crystal	case	functional	remark	IR band intensity per simulation cell (electric field along the surface normal) [km/mol]
Q³ α-cristobalite SiO2(101) surface (4.9 SiOH nm⁻²)	band of the Hf-N stretch of N bonded to two C and Hf (mixed with the skeletal bend at N bonded to two C and Hf; symmetric N-C stretch of CH3 bonded to N; one mode per cell) at the reacting site before the step O-Hf(C5H5)(NMe2)(OH)* + H2O → O-Hf(C5H5)(OH)2* + HNMe2 (earlier: HfCp(NMe2)3 binds at O-H and loses NMe2 as HNMe2, then H2O replaces the grafted group's NMe2 with OH, releasing HNMe2), 1.6 nm² cell	GGA-PBEsol	not checked against measurements	7.8